Calculated properties

Na2RuO3 [C2/m] by r2SCAN => net moment 0.00 μB per atom
Li2CdO2 [P-3m1] by r2SCAN => net moment 0.00 μB per atom
PbMn2O6 [P-31m] by r²SCAN+U => net moment 0.00 μB per atom
Zn2(BO3)(OH) [P21] by r2SCAN => net moment 0.00 μB per atom
HfCuGa [P6_3/mmc] by MS2 => net moment 0.00 μB per atom
corundum-type In2O3 [R-3c] by r2SCAN => net moment 0.00 μB per atom
B2 cobalt aluminide [Pm-3m] by r2SCAN => net moment 0.00 μB per atom
Rb2LiNbSe4 [Fddd] by r²SCAN+rVV10 => net moment 0.00 μB per atom